Calculated properties

| compound | symmetry | system | functional | nearest-neighbor Rh-N distance (charge state +2) [angstrom] | displacement of Rh from the lattice site in charge state +2 [angstrom] |
|---|---|---|---|---|---|
| wurtzite InN | P63mc | Rh on In's site | HSE06 hybrid DFT | 1.93 | 0.03 |